With spin-polarised G₀W₀@HSE06 (with PBEsol+U's spin-orbit coupling added), we obtain for MgFeCr4O8 (F-43m, no. 216) a splitting of the conduction edge between the spins by G0W0 from HSE06 with spin-orbit coupling of 0.23 eV, a band gap by G0W0 from HSE06 with spin-orbit coupling of 3.28 eV and a margin from the conduction edge up to the lowest empty d level by G0W0 from HSE06 with spin-orbit coupling of 0.00 eV. With spin-polarised G₀W₀@HSE06 (with r2SCAN+U's spin-orbit coupling added), we obtain for NiTeO4 (P21/c, no. 14) a splitting of the conduction edge between the spins by G0W0 from HSE06 with spin-orbit coupling of 0.00 eV, a band gap by G0W0 from HSE06 with spin-orbit coupling of 3.34 eV and a margin from the conduction edge up to the lowest empty d level by G0W0 from HSE06 with spin-orbit coupling of 2.78 eV. With spin-polarised G₀W₀@HSE06 (with PBEsol+U's spin-orbit coupling added), we obtain for FeO (C2/c, no. 15) a splitting of the conduction edge between the spins by G0W0 from HSE06 with spin-orbit coupling of 0.00 eV, a band gap by G0W0 from HSE06 with spin-orbit coupling of 2.39 eV and a margin from the conduction edge up to the lowest empty d level by G0W0 from HSE06 with spin-orbit coupling of 1.17 eV. Calculations on NiTeO3 (Pnma, no. 62) with spin-polarised G₀W₀@HSE06 (with r2SCAN+U's spin-orbit coupling added) yield a splitting of the conduction edge between the spins by G0W0 from HSE06 with spin-orbit coupling of 0.00 eV, a band gap by G0W0 from HSE06 with spin-orbit coupling of 4.79 eV and a margin from the conduction edge up to the lowest empty d level by G0W0 from HSE06 with spin-orbit coupling of 0.00 eV. Calculations on TaVO4 (I41md, no. 109) with spin-polarised G₀W₀@HSE06 (with r2SCAN+U's spin-orbit coupling added) yield a splitting of the conduction edge between the spins by G0W0 from HSE06 with spin-orbit coupling of 0.30 eV, a band gap by G0W0 from HSE06 with spin-orbit coupling of 3.10 eV and a margin from the conduction edge up to the lowest empty d level by G0W0 from HSE06 with spin-orbit coupling of 0.00 eV.